Relaxed structures from a DFT study of these cases:
- an O vacancy with added 2 Cl near the interface of SiO2 on Si(001) (model 2)
- an O vacancy near the interface of SiO2 on Si(001) (model 2)

They can include metastable forms and reference structures, such as a clean host or a free molecule. Learned potentials proposed many of the starting structures, and made any amorphous part.

A periodic cell (Cl2H6O83Si167, charge +2), relaxed in r2SCAN:
258
Lattice="12.1738 0 0 0 12.1738 0 0.0833 -0.0539 29.9199" pbc="T T T"
H 12.126 8.183 0.066
Si 9.058 6.942 0.192
Si 7.02 10.744 0.539
O 7.848 7.935 0.648
Si 4.109 5.237 0.671
Si 0.925 0.405 0.823
O 8.588 5.578 0.931
H 3.516 1.219 1.127
Si 10.053 3.001 1.073
O 3.866 6.79 1.057
Si 11.154 7.745 1.081
O 2.032 11.414 1.142
Si 4.901 1.75 1.214
Si 0.019 4.08 1.209
Si 10.899 11.638 1.255
Si 7.309 8.834 1.926
O 2.978 9.088 1.887
Si 6.138 0.046 2.208
Si 8.724 4.579 2.218
Si 1.124 2.325 2.301
Si 4.729 3.744 2.372
Si 3.534 7.638 2.408
Si 2.504 10.553 2.447
Si 9.909 1.145 2.474
Si 12.044 6.053 2.45
Si 10.981 9.644 2.456
Si 6.732 4.257 3.528
Si 5.583 7.985 3.5
Si 7.92 0.652 3.63
Si 9.021 9.175 3.613
Si 4.346 11.485 3.608
Si 2.949 2.989 3.677
Si 1.785 6.658 3.691
Si 10.265 5.442 3.81
Si 0.623 10.206 3.819
Si 11.634 1.801 3.87
Si 6.125 6.11 4.888
Si 3.668 1.146 4.97
Si 7.299 2.464 4.986
Si 2.386 4.823 5.041
Si 9.633 7.335 5.031
Si 4.931 9.698 5.005
Si 8.481 10.982 5.008
Si 0.039 12.091 5.116
Si 10.963 3.643 5.152
Si 1.214 8.411 5.154
Si 5.477 1.813 6.344
Si 4.284 5.462 6.297
Si 1.884 0.544 6.408
Si 9.104 3.018 6.419
Si 7.852 6.688 6.395
Si 11.491 7.87 6.421
Si 3.094 9.075 6.389
Si 6.692 10.345 6.396
Si 10.326 11.524 6.39
Si 0.612 4.255 6.474
Si 6.086 -0.006 7.732
Si 4.873 3.641 7.709
Si 3.674 7.253 7.73
Si 9.736 1.176 7.751
Si 1.243 2.38 7.758
Si 8.497 4.86 7.756
Si 12.139 6.071 7.804
Si 7.278 8.518 7.756
Si 10.928 9.713 7.765
Si 2.47 10.896 7.76
Si 7.919 0.558 9.095
Si 11.581 1.765 9.11
Si 3.056 3.02 9.104
Si 6.685 4.225 9.113
Si 10.319 5.44 9.143
Si 1.828 6.698 9.105
Si 5.46 7.894 9.116
Si 9.103 9.109 9.117
Si 0.606 10.319 9.099
Si 4.273 11.55 9.109
Si 7.296 2.363 10.444
Si 2.434 4.857 10.444
Si 3.655 1.179 10.482
Si 10.944 3.582 10.462
Si 6.101 6.081 10.46
Si 9.722 7.297 10.466
Si 1.209 8.517 10.482
Si 4.873 9.733 10.471
Si 8.528 10.933 10.491
Si 12.185 12.117 10.501
Si 5.495 1.746 11.828
Si 9.119 2.926 11.804
Si 0.605 4.236 11.789
Si 4.273 5.444 11.799
Si 7.916 6.701 11.832
Si 11.532 7.92 11.834
Si 3.023 9.173 11.834
Si 6.691 10.341 11.833
Si 1.834 0.566 11.87
Si 10.363 11.504 11.879
Si 4.915 3.601 13.128
Si 8.488 4.787 13.067
Si 12.094 6.055 13.121
Si 3.701 7.33 13.09
Si 9.718 1.13 13.24
Si 1.236 2.438 13.162
Si 7.354 8.565 13.196
Si 10.973 9.696 13.302
Si 2.464 10.931 13.323
Si 6.049 12.104 13.251
Si 1.788 6.721 14.351
Si 11.589 1.832 14.51
Si 3.123 2.977 14.479
Si 6.726 4.215 14.491
Si 10.257 5.368 14.456
Si 5.499 7.945 14.475
Si 7.873 0.485 14.609
Si 9.126 9.174 14.689
Si 0.581 10.385 14.736
Si 4.285 11.495 14.742
Si 2.621 4.961 15.609
Si 6.246 6.14 15.743
Si 9.246 7.052 15.728
Si 7.391 2.418 15.843
Si 1.556 8.515 15.787
Si 10.864 3.604 15.907
Si 12.18 0.151 16.031
Si 3.695 1.25 15.998
Si 4.945 9.588 16.084
Si 8.508 10.956 16.177
O 7.747 6.629 16.331
Si 0.746 4.238 16.798
Si 4.212 6 17.049
Si 10.145 0.215 17.246
Si 5.591 1.987 17.229
Si 9.257 2.449 17.304
Si 3.361 8.244 17.302
Si 1.842 0.8 17.387
Si 6.765 9.987 17.57
Si 10.509 6.888 17.686
Cl 0.424 6.195 17.885
O 5.284 3.332 18.091
H 2.204 11.802 18.223
O 6.147 0.914 18.305
Si 1.476 2.875 18.534
O 10.816 8.235 18.479
Si 4.235 4.375 18.739
O 8.836 2.851 18.847
Cl 9.611 5.543 18.864
O 3.054 8.579 18.871
O 2.854 3.573 19.064
Si 6.098 11.66 19.053
O 9.793 10.358 19.359
O 6.184 7.098 19.476
Si 7.029 8.501 19.492
Si 10.546 11.781 19.46
O 0.351 2.939 19.694
O 4.604 11.482 19.658
Si 10.033 8.85 19.774
O 8.577 8.176 19.929
O 12.12 11.732 19.881
O 4.81 4.933 20.133
O 7.217 11.664 20.227
Si 8.772 3.037 20.473
Si 2.952 8.396 20.492
H 6.411 9.29 20.582
O 9.749 0.293 20.687
Si 5.326 6.368 20.675
O 2.377 0.097 20.823
O 1.432 8.009 20.874
O 10.283 2.986 21.037
O 8.079 4.405 21.003
O 4.027 7.289 20.995
O 11.019 8.778 21.016
Si 3.708 11.344 21
O 7.837 1.884 21.109
Si 0.802 -0.005 21.214
Si 8.201 0.316 21.208
Si 11.873 2.814 21.183
O 3.28 9.802 21.183
Si 0.06 7.986 21.741
O 0.204 1.392 21.754
O 11.739 6.457 21.792
O 6.277 6.056 21.943
O 0.199 3.95 22.188
O 0.686 11.059 22.35
O 4.606 11.753 22.262
Si 7.239 4.802 22.354
H 8.092 11.967 22.566
O 6.381 3.518 22.827
Si 12.017 5.338 22.921
O 0.194 8.687 23.193
O 8.211 5.21 23.582
Si 0.067 10.258 23.6
O 1.132 5.829 23.735
Si 4.602 0.015 23.821
O 4.909 1.589 23.833
O 10.709 10.751 23.785
O 10.78 5.29 23.933
Si 6.045 2.669 24.164
O 3.14 11.879 24.43
Si 9.414 4.782 24.593
O 9.554 3.171 24.715
O 5.73 11.412 24.657
O 7.323 1.878 24.786
O 8.212 10.598 24.793
O 6.291 8.873 24.949
O 0.945 10.531 24.93
O 3.212 5.208 25.033
O 5.584 6.333 24.986
Si 9.723 11.09 25.033
O 9.637 0.534 25.21
O 5.461 3.722 25.227
Si 1.629 5.407 25.203
Si 8.818 1.919 25.424
Si 6.726 10.372 25.368
Si 2.387 10.981 25.535
O 0.933 3.981 25.593
Si 4.707 5.097 25.562
Si 6.037 7.596 25.89
O 3.294 9.698 25.915
O 9.206 5.455 26.054
O 1.266 6.616 26.22
O 10.333 10.192 26.226
O 2.896 2.473 26.498
Si 1.361 2.912 26.746
O 7.389 7.253 26.705
O 0.438 1.554 26.822
O 2.169 11.778 26.92
O 8.742 2.224 27.008
O 4.862 7.911 26.954
O 6.67 10.512 26.998
H 3.601 2.609 27.14
O 4.683 5.19 27.178
Si 8.273 6.02 27.255
Si 3.727 8.988 27.315
O 12.021 8.502 27.514
Si 1.089 7.426 27.612
Si 11.137 9.876 27.58
Si 0.9 0.241 27.687
O 7.284 4.819 27.737
O 12.016 11.209 27.876
O 2.428 8.28 27.962
O 5.419 2.918 28.085
O 1.158 3.696 28.129
Si 5.758 4.511 28.164
O 5.504 0.29 28.259
O 4.408 10.053 28.342
Si 5.824 10.862 28.364
O 9.27 0.146 28.485
Si 8.861 1.715 28.522
O 9.147 6.573 28.509
O 0.913 6.272 28.756
O 10 9.783 28.759
Si 5.856 1.672 29.035
O 1.26 0.765 29.182
O 7.449 1.818 29.298
Si 1.317 4.777 29.295
O 9.871 2.638 29.385
O 5.51 5.104 29.641
Si 9.383 11.09 29.574
O 2.882 4.706 29.765

A periodic cell (Cl2H6O83Si167), relaxed in r2SCAN:
258
Lattice="12.1738 0 0 0 12.1738 0 0.0833 -0.0539 29.9199" pbc="T T T"
H 12.124 8.184 0.059
Si 9.072 6.951 0.203
Si 7.024 10.747 0.534
Si 4.116 5.244 0.668
O 7.852 7.931 0.658
Si 0.934 0.404 0.813
O 8.607 5.573 0.917
H 3.526 1.232 1.107
Si 10.063 3.008 1.083
O 3.86 6.794 1.056
Si 11.164 7.755 1.091
O 2.043 11.417 1.142
Si 4.911 1.76 1.215
Si 0.028 4.097 1.218
Si 10.907 11.64 1.251
Si 7.312 8.839 1.934
O 2.984 9.094 1.884
Si 6.142 0.05 2.208
Si 8.733 4.589 2.223
Si 1.131 2.33 2.295
Si 4.735 3.754 2.372
Si 3.538 7.644 2.413
Si 9.915 1.147 2.472
Si 12.052 6.065 2.463
Si 10.988 9.653 2.463
Si 2.51 10.558 2.453
Si 6.738 4.269 3.532
Si 5.585 7.993 3.505
Si 7.925 0.657 3.631
Si 9.026 9.184 3.618
Si 4.35 11.49 3.613
Si 2.954 2.998 3.679
Si 1.794 6.67 3.703
Si 10.268 5.455 3.817
Si 0.632 10.216 3.825
Si 11.64 1.808 3.867
Si 6.127 6.12 4.9
Si 3.673 1.156 4.974
Si 7.304 2.472 4.987
Si 2.388 4.831 5.05
Si 9.632 7.344 5.042
Si 4.934 9.706 5.015
Si 8.483 10.989 5.015
Si 0.04 12.102 5.12
Si 10.966 3.65 5.153
Si 1.216 8.422 5.167
Si 5.482 1.821 6.349
Si 4.287 5.466 6.311
Si 1.883 0.557 6.409
Si 9.106 3.028 6.423
Si 7.853 6.7 6.41
Si 11.495 7.879 6.431
Si 3.098 9.082 6.402
Si 6.697 10.352 6.407
Si 10.329 11.533 6.395
Si 0.612 4.263 6.481
Si 6.086 0.004 7.742
Si 4.876 3.644 7.723
Si 3.675 7.258 7.746
Si 9.737 1.186 7.754
Si 1.245 2.391 7.766
Si 8.495 4.865 7.767
Si 12.136 6.079 7.816
Si 7.275 8.528 7.777
Si 10.929 9.722 7.775
Si 2.466 10.912 7.761
Si 7.923 0.575 9.104
Si 11.581 1.77 9.112
Si 3.058 3.02 9.121
Si 6.684 4.236 9.131
Si 1.826 6.7 9.122
Si 5.458 7.901 9.136
Si 9.108 9.121 9.133
Si 0.609 10.322 9.108
Si 4.265 11.566 9.109
Si 10.315 5.448 9.156
Si 3.649 1.183 10.505
Si 7.301 2.374 10.466
Si 10.944 3.584 10.467
Si 2.433 4.858 10.46
Si 6.091 6.081 10.487
Si 9.718 7.305 10.486
Si 1.208 8.523 10.5
Si 4.834 9.749 10.47
Si 8.531 10.954 10.502
Si 12.193 12.128 10.503
Si 5.491 1.765 11.847
Si 9.126 2.946 11.828
Si 0.6 4.227 11.798
Si 4.258 5.465 11.827
Si 6.66 10.372 11.795
Si 1.836 0.54 11.899
Si 7.911 6.712 11.854
Si 11.533 7.918 11.852
Si 3.018 9.172 11.864
Si 10.377 11.528 11.887
Si 8.523 4.81 13.108
Si 12.104 6.044 13.134
Si 3.638 7.32 13.144
Si 1.247 2.424 13.166
Si 4.923 3.623 13.153
Si 7.274 8.602 13.155
Si 9.755 1.16 13.266
Si 10.964 9.713 13.301
Si 6.034 12.107 13.252
Si 2.404 10.905 13.376
Si 1.769 6.68 14.405
Si 3.125 2.97 14.484
Si 6.743 4.256 14.509
Si 10.282 5.421 14.51
Si 5.467 7.951 14.486
Si 7.876 0.508 14.586
Si 11.631 1.863 14.569
Si 9.042 9.228 14.586
Si 4.269 11.478 14.743
Si 0.561 10.262 14.8
Si 2.634 4.923 15.645
Si 9.261 7.193 15.694
Si 7.447 2.442 15.815
Si 6.292 6.188 15.777
Si 12.163 0.092 16.034
Si 3.713 1.244 15.99
Si 11.034 3.705 15.979
Si 1.08 8.214 16.048
Si 4.821 9.55 16.108
Si 8.461 10.97 16.15
O 7.791 6.713 16.351
Si 4.236 5.983 17.049
Si 0.913 4.304 17.068
Si 11.089 7.494 17.099
Si 5.646 2 17.193
Si 9.356 2.554 17.233
Si 10.114 0.213 17.26
Si 3.19 8.172 17.297
Si 1.872 0.67 17.369
Si 6.703 9.97 17.541
O 5.463 3.374 18.052
H 2.265 11.616 18.11
Cl 10.414 5.811 18.246
O 11.034 8.655 18.236
O 6.135 0.889 18.264
Si 1.632 2.701 18.559
Cl 1.223 5.822 18.583
O 8.981 3.19 18.713
Si 4.317 4.316 18.713
O 3.053 8.547 18.893
O 3.078 3.302 19.046
Si 6.073 11.652 19.038
Si 7.167 8.416 19.357
O 6.223 7.078 19.453
O 8.735 7.959 19.507
Si 10.451 11.737 19.48
Si 10.114 8.802 19.562
O 9.66 10.331 19.572
O 4.57 11.477 19.633
O 0.572 2.782 19.791
O 12.037 11.678 19.88
O 4.849 4.91 20.122
Si 8.883 3.21 20.332
O 7.135 11.746 20.267
Si 2.981 8.355 20.502
Si 5.37 6.349 20.646
H 6.809 9.211 20.557
O 9.698 0.364 20.669
O 2.319 0.047 20.788
O 7.847 2.059 20.799
O 11.046 8.569 20.835
O 10.373 3.01 20.929
O 8.25 4.548 21.003
O 4.087 7.276 21.005
O 1.49 7.943 20.956
Si 3.671 11.323 20.965
Si 8.14 0.506 21.117
Si 11.939 2.737 21.19
O 3.299 9.774 21.189
Si 0.747 12.1 21.189
Si 12.223 7.878 21.683
O 0.133 1.286 21.811
O 11.772 6.337 21.777
O 6.312 6.034 21.933
O 4.552 11.78 22.23
O 0.232 3.833 22.267
Si 7.34 4.835 22.329
O 0.681 10.951 22.296
H 7.989 0.192 22.539
O 6.553 3.492 22.803
Si 12.06 5.257 22.928
O 12.237 8.611 23.14
Si 12.22 10.181 23.549
O 8.261 5.268 23.598
O 1.176 5.786 23.725
Si 4.593 0.038 23.78
O 4.953 1.606 23.785
O 10.718 10.752 23.777
O 10.843 5.255 23.976
Si 6.107 2.669 24.124
O 3.136 11.916 24.423
Si 9.448 4.795 24.602
O 5.711 11.413 24.616
O 9.542 3.179 24.716
O 7.332 1.853 24.822
O 8.21 10.645 24.765
O 6.323 8.89 24.943
O 0.973 10.443 24.86
O 3.248 5.213 25.045
O 5.615 6.356 24.968
Si 9.732 11.099 25.016
O 9.67 0.541 25.224
O 5.499 3.742 25.159
Si 1.661 5.398 25.2
Si 6.727 10.403 25.338
Si 8.835 1.918 25.434
Si 4.754 5.109 25.534
Si 2.385 10.959 25.481
O 0.986 3.969 25.61
Si 6.066 7.612 25.88
O 3.329 9.702 25.87
O 9.244 5.465 26.07
O 1.279 6.615 26.203
O 10.317 10.178 26.21
O 2.914 2.427 26.587
O 7.412 7.258 26.702
O 0.453 1.552 26.817
Si 1.382 2.904 26.773
O 4.886 7.924 26.942
O 2.134 11.73 26.877
O 8.771 2.233 27.016
O 6.672 10.549 26.971
H 3.636 2.682 27.172
O 4.738 5.192 27.15
Si 8.305 6.034 27.261
Si 3.744 9.003 27.281
O 12.026 8.505 27.498
Si 1.101 7.434 27.591
Si 11.126 9.872 27.565
Si 0.9 0.224 27.669
O 7.322 4.831 27.753
O 2.438 8.299 27.922
O 11.993 11.213 27.856
O 5.449 2.935 28.084
O 1.139 3.697 28.145
Si 5.792 4.526 28.165
O 5.514 0.308 28.258
O 4.415 10.073 28.31
Si 5.834 10.879 28.348
O 9.278 0.15 28.488
Si 8.88 1.721 28.529
O 9.17 6.599 28.515
O 0.936 6.285 28.742
O 9.995 9.781 28.748
Si 5.871 1.685 29.04
O 1.278 0.735 29.163
O 7.465 1.827 29.3
Si 1.322 4.789 29.3
O 9.889 2.644 29.391
O 5.517 5.127 29.632
Si 9.389 11.09 29.575
O 2.897 4.712 29.742

A periodic cell (Cl2H6O83Si167), relaxed in r2SCAN:
258
Lattice="12.1738 0 0 0 12.1738 0 0.0833 -0.0539 29.9199" pbc="T T T"
H 12.136 8.181 0.055
Si 9.074 6.944 0.198
Si 7.034 10.745 0.538
Si 4.121 5.249 0.664
O 7.86 7.929 0.658
Si 0.94 0.407 0.823
O 8.614 5.57 0.921
H 3.531 1.232 1.126
Si 10.069 3.006 1.092
O 3.888 6.802 1.055
Si 11.172 7.752 1.083
O 2.053 11.421 1.141
Si 4.918 1.759 1.22
Si 0.034 4.091 1.214
Si 10.916 11.641 1.263
Si 7.326 8.838 1.936
O 3 9.099 1.881
Si 6.155 0.051 2.21
Si 8.745 4.591 2.229
Si 1.144 2.333 2.299
Si 4.748 3.759 2.368
Si 3.555 7.65 2.411
Si 9.929 1.148 2.483
Si 12.066 6.065 2.456
Si 11.002 9.649 2.463
Si 2.523 10.562 2.452
Si 6.75 4.272 3.533
Si 5.601 7.999 3.507
Si 7.937 0.658 3.634
Si 9.041 9.183 3.618
Si 4.363 11.494 3.614
Si 2.969 3.004 3.679
Si 1.809 6.673 3.697
Si 10.286 5.457 3.816
Si 0.647 10.217 3.825
Si 11.657 1.811 3.874
Si 6.143 6.125 4.897
Si 3.689 1.162 4.974
Si 7.319 2.475 4.988
Si 2.405 4.837 5.048
Si 9.653 7.346 5.042
Si 4.952 9.713 5.018
Si 8.501 10.989 5.015
Si 0.059 12.103 5.124
Si 10.985 3.654 5.154
Si 1.236 8.425 5.166
Si 4.306 5.475 6.308
Si 1.904 0.56 6.413
Si 5.499 1.827 6.35
Si 9.125 3.03 6.42
Si 7.872 6.701 6.405
Si 11.515 7.882 6.431
Si 3.117 9.089 6.404
Si 6.717 10.359 6.409
Si 10.347 11.534 6.399
Si 0.631 4.268 6.482
Si 6.11 0.013 7.744
Si 4.897 3.655 7.719
Si 3.697 7.265 7.746
Si 9.752 1.189 7.756
Si 1.265 2.397 7.767
Si 8.517 4.867 7.761
Si 12.157 6.083 7.817
Si 7.297 8.529 7.771
Si 10.952 9.724 7.778
Si 2.493 10.918 7.77
Si 7.94 0.588 9.116
Si 11.598 1.774 9.109
Si 3.082 3.033 9.116
Si 6.709 4.241 9.125
Si 1.849 6.706 9.12
Si 5.485 7.907 9.133
Si 9.127 9.121 9.129
Si 0.634 10.327 9.112
Si 4.299 11.572 9.118
Si 10.334 5.452 9.154
Si 3.682 1.203 10.498
Si 7.317 2.392 10.48
Si 10.959 3.587 10.463
Si 2.458 4.867 10.46
Si 6.125 6.087 10.477
Si 9.741 7.309 10.486
Si 1.239 8.527 10.502
Si 4.878 9.752 10.477
Si 8.547 10.953 10.496
Si 0.039 12.135 10.502
Si 9.144 2.97 11.842
Si 0.615 4.231 11.786
Si 4.3 5.466 11.812
Si 11.558 7.927 11.846
Si 6.698 10.372 11.822
Si 1.871 0.557 11.877
Si 5.508 1.783 11.869
Si 7.933 6.726 11.857
Si 3.061 9.17 11.859
Si 10.388 11.525 11.874
Si 8.544 4.843 13.13
Si 12.135 6.051 13.12
Si 3.71 7.316 13.129
Si 9.745 1.149 13.246
Si 1.265 2.431 13.151
Si 4.936 3.647 13.181
Si 7.335 8.605 13.194
Si 10.997 9.725 13.294
Si 2.445 10.925 13.338
Si 6.054 12.115 13.264
Si 1.829 6.669 14.346
Si 11.63 1.827 14.509
Si 3.12 2.989 14.499
Si 6.771 4.274 14.537
Si 10.313 5.471 14.52
Si 5.522 7.949 14.512
Si 7.885 0.512 14.609
Si 9.114 9.223 14.639
Si 0.62 10.29 14.742
Si 4.288 11.471 14.744
Si 2.611 4.943 15.668
Si 7.428 2.445 15.847
Si 6.372 6.208 15.823
Si 9.39 7.215 15.826
Si 10.98 3.654 15.86
Si 1.181 8.242 15.944
Si 12.156 0.096 16.012
Si 3.703 1.239 15.973
Si 4.857 9.544 16.128
Si 8.485 10.977 16.179
O 7.881 6.714 16.414
Si 0.776 4.273 16.957
Si 4.248 5.988 17.055
Si 5.606 1.982 17.202
Si 9.359 2.579 17.22
Si 11.277 7.839 17.239
Si 10.119 0.239 17.291
Si 1.852 0.707 17.345
Si 3.215 8.167 17.279
Si 6.724 9.946 17.578
Cl 12.202 9.709 17.981
O 5.361 3.324 18.095
H 2.246 11.691 18.138
O 6.096 0.853 18.253
Cl 0.392 5.812 18.399
Si 1.529 2.738 18.511
O 9.093 3.357 18.663
Si 4.248 4.324 18.717
O 10.455 7.634 18.658
O 3.017 8.466 18.889
O 2.924 3.426 19.022
Si 6.007 11.62 19.032
O 9.715 10.15 19.308
O 6.089 7.047 19.503
Si 6.919 8.463 19.531
Si 10.416 11.61 19.479
O 4.493 11.456 19.603
O 0.468 2.765 19.743
Si 9.893 8.629 19.804
O 11.969 11.7 19.982
O 8.397 8.125 20.146
O 4.755 4.863 20.155
Si 8.879 3.208 20.267
O 7.026 11.691 20.297
O 7.851 1.996 20.543
Si 2.903 8.321 20.498
H 6.203 9.275 20.545
O 9.591 0.099 20.714
Si 5.258 6.296 20.698
O 2.281 0.04 20.794
O 10.31 2.891 20.95
O 1.382 7.964 20.918
O 8.227 4.507 20.992
O 10.938 8.708 21.021
Si 3.618 11.294 20.951
Si 8.06 0.482 21.071
O 3.965 7.216 21.06
Si 11.896 2.73 21.176
O 3.237 9.745 21.166
Si 0.721 12.118 21.245
Si 12.163 7.94 21.739
O 11.682 6.404 21.806
O 0.157 1.33 21.857
O 6.234 5.951 21.953
O 0.17 3.896 22.182
O 4.51 11.729 22.219
Si 7.311 4.782 22.317
O 0.697 10.992 22.378
H 7.852 0.368 22.517
O 6.592 3.393 22.771
Si 12.006 5.285 22.91
O 0.118 8.63 23.209
O 8.221 5.242 23.585
Si 12.228 10.202 23.612
O 1.133 5.784 23.706
Si 4.573 0.003 23.764
O 4.941 1.569 23.757
O 10.713 10.745 23.81
O 10.804 5.234 23.97
Si 6.093 2.626 24.11
O 3.124 11.903 24.433
Si 9.408 4.776 24.594
O 5.697 11.385 24.599
O 9.498 3.16 24.708
O 8.196 10.629 24.763
O 7.293 1.825 24.866
O 6.307 8.872 24.945
O 0.955 10.468 24.939
O 3.223 5.224 25.009
O 5.601 6.344 24.964
Si 9.712 11.089 25.035
O 5.468 3.737 25.09
O 9.644 0.53 25.241
Si 1.636 5.402 25.178
Si 6.712 10.386 25.335
Si 8.807 1.904 25.448
Si 4.727 5.093 25.503
Si 2.389 10.968 25.52
O 0.964 3.973 25.598
Si 6.049 7.595 25.882
O 3.329 9.705 25.895
O 9.216 5.452 26.058
O 1.264 6.618 26.187
O 10.287 10.174 26.236
O 2.922 2.463 26.516
O 7.394 7.247 26.707
O 0.462 1.551 26.815
Si 1.387 2.906 26.752
O 4.868 7.899 26.945
O 2.167 11.752 26.913
O 8.772 2.235 27.028
O 6.656 10.539 26.967
O 4.713 5.152 27.121
H 3.63 2.621 27.151
Si 8.285 6.019 27.258
Si 3.739 8.987 27.297
O 12.018 8.501 27.495
Si 1.089 7.425 27.583
Si 11.127 9.872 27.573
Si 0.905 0.23 27.678
O 7.301 4.813 27.736
O 12.005 11.209 27.848
O 2.427 8.284 27.928
O 5.438 2.91 28.073
O 1.173 3.686 28.136
Si 5.77 4.504 28.143
O 5.503 0.289 28.268
O 4.42 10.043 28.334
Si 5.833 10.862 28.355
O 9.289 0.149 28.497
Si 8.88 1.717 28.539
O 9.155 6.58 28.511
O 0.919 6.27 28.725
O 10.011 9.781 28.771
Si 5.866 1.671 29.041
O 1.266 0.747 29.173
O 7.46 1.813 29.301
Si 1.321 4.782 29.292
O 9.882 2.645 29.402
O 5.503 5.118 29.606
Si 9.398 11.092 29.588
O 2.889 4.727 29.756
